Crystal  System  Method  Remark  Result
an isolated pair of neutral Na and Ru atoms  lowest electronic state found, spin-unrestricted  scalar-relativistic r2SCAN  -  net number of unpaired spins at a separation of 0.6 Å 1; net number of unpaired spins at a separation of 0.7 Å 3; net number of unpaired spins at a separation of 0.9 Å 1; net number of unpaired spins at a separation of 1 Å 1; net number of unpaired spins at a separation of 1.1 Å 1; net number of unpaired spins at a separation of 1.2 Å 1
two-atom system of uncharged Co and As in free space  most stable electronic state found within the spin-unrestricted approach  scalar-relativistic r2SCAN  -  net number of unpaired spins at a separation of 0.25 Å 2; net number of unpaired spins at a separation of 0.3 Å 2; net number of unpaired spins at a separation of 0.35 Å 2; net number of unpaired spins at a separation of 0.4 Å 2; net number of unpaired spins at a separation of 0.45 Å 2; net number of unpaired spins at a separation of 0.5 Å 2
an isolated pair of neutral Xe and Bi atoms  lowest electronic state found, spin-unrestricted  scalar-relativistic Hartree-Fock  unlike r2SCAN's  net number of unpaired spins at a separation of 0.7 Å 7; net number of unpaired spins at a separation of 0.8 Å 5; net number of unpaired spins at a separation of 0.9 Å 3
two-atom system of uncharged Ba and W in free space  most stable electronic state found within the spin-unrestricted approach  scalar-relativistic CCSD(T)  unlike r2SCAN's  net number of unpaired spins at a separation of 1.2 Å 0.00; net number of unpaired spins at a separation of 1.5 Å 2; net number of unpaired spins at a separation of 1.6 Å 2; net number of unpaired spins at a separation of 1.8 Å 2
an isolated pair of neutral K and Sb atoms  lowest electronic state found, spin-unrestricted  scalar-relativistic r2SCAN  -  net number of unpaired spins at a separation of 2.2 Å 0.00; net number of unpaired spins at a separation of 2.4 Å 2; net number of unpaired spins at a separation of 2.6 Å 2; net number of unpaired spins at a separation of 2.8 Å 2
two-atom system of uncharged Ge and Xe in free space  most stable electronic state found within the spin-unrestricted approach  scalar-relativistic Hartree-Fock  unlike r2SCAN's  net number of unpaired spins at a separation of 0.35 Å 2; net number of unpaired spins at a separation of 0.4 Å 2
Re + Re system (two neutral atoms in free space)  most stable electronic state found within the spin-unrestricted approach  scalar-relativistic LDA  unlike r2SCAN's  net number of unpaired spins at a separation of 0.45 Å 0.00; net number of unpaired spins at a separation of 1.4 Å 0.00; net number of unpaired spins at a separation of 1.5 Å 0.00; net number of unpaired spins at a separation of 1.6 Å 0.00; net number of unpaired spins at a separation of 1.8 Å 0.00
an isolated pair of neutral As and Rh atoms  lowest electronic state found, spin-unrestricted  scalar-relativistic Hartree-Fock  unlike r2SCAN's  net number of unpaired spins at a separation of 2 Å 4
two-atom system of uncharged Rh and Pd in free space  most stable electronic state found within the spin-unrestricted approach  scalar-relativistic MP2  unlike r2SCAN's  net number of unpaired spins at a separation of 0.7 Å 3; net number of unpaired spins at a separation of 0.8 Å 3; net number of unpaired spins at a separation of 1.6 Å 1
two-atom system of uncharged Fe and Mo in free space  most stable electronic state found within the spin-unrestricted approach  scalar-relativistic r2SCAN  spin-contaminated, so the true ground state's may differ  net number of unpaired spins at a separation of 1.1 Å 0.00; net number of unpaired spins at a separation of 1.2 Å 2; net number of unpaired spins at a separation of 1.3 Å 2; net number of unpaired spins at a separation of 1.4 Å 2; net number of unpaired spins at a separation of 1.8 Å 2; net number of unpaired spins at a separation of 2 Å 2
an isolated pair of neutral Mn and Cs atoms  lowest electronic state found, spin-unrestricted  scalar-relativistic Hartree-Fock  unlike r2SCAN's  net number of unpaired spins at a separation of 1.4 Å 4; net number of unpaired spins at a separation of 1.5 Å 4; net number of unpaired spins at a separation of 1.6 Å 4; net number of unpaired spins at a separation of 1.8 Å 4; net number of unpaired spins at a separation of 2.2 Å 8; net number of unpaired spins at a separation of 2.4 Å 8
two-atom system of uncharged H and Li in free space  most stable electronic state found within the spin-unrestricted approach  scalar-relativistic r2SCAN  spin-contaminated, so the true ground state's may differ  net number of unpaired spins at a separation of 0.4 Å 0.00; net number of unpaired spins at a separation of 0.45 Å 0.00
an isolated pair of neutral Y and In atoms  lowest electronic state found, spin-unrestricted  scalar-relativistic r2SCAN  -  net number of unpaired spins at a separation of 0.7 Å 4; net number of unpaired spins at a separation of 0.8 Å 2; net number of unpaired spins at a separation of 0.9 Å 2; net number of unpaired spins at a separation of 1 Å 2; net number of unpaired spins at a separation of 1.1 Å 2; net number of unpaired spins at a separation of 1.2 Å 2
two-atom system of uncharged Al and Pt in free space  most stable electronic state found within the spin-unrestricted approach  scalar-relativistic ωB97M-V  unlike r2SCAN's  net number of unpaired spins at a separation of 0.5 Å 1; net number of unpaired spins at a separation of 1 Å 1
two-atom system of uncharged Si and Sn in free space  most stable electronic state found within the spin-unrestricted approach  scalar-relativistic r2SCAN  -  net number of unpaired spins at a separation of 1.3 Å 0.00; net number of unpaired spins at a separation of 1.4 Å 0.00; net number of unpaired spins at a separation of 1.5 Å 0.00; net number of unpaired spins at a separation of 1.6 Å 0.00; net number of unpaired spins at a separation of 1.8 Å 0.00; net number of unpaired spins at a separation of 2 Å 2
an isolated pair of neutral Ga and Ir atoms  lowest electronic state found, spin-unrestricted  scalar-relativistic PBE0  unlike r2SCAN's  net number of unpaired spins at a separation of 1.6 Å 0.00